Computed values

Formula	Symmetry	System	Method	Average distance from each atom to its closest neighbor [Å]	Distance between the top and bottom atomic planes of the slab [Å]	Minimum distance between any two atoms [Å]
YNbO4	P2/c	(001) surface plane, t_film = 10.5 Å	r²SCAN	1.944	9.945	1.831
Pt2Ga3	P-3m1	(0001) surface plane, t_film = 15.6 Å	PBEsol	2.559	14.06	2.493
CuO	P42/mmc	(101) surface plane, t_film = 10.3 Å	PBE	1.910	8.809	1.856
beta-Ge3N4	P63/m	(0001) surface, 6.2 Å film	PBE	1.797	5.286	1.744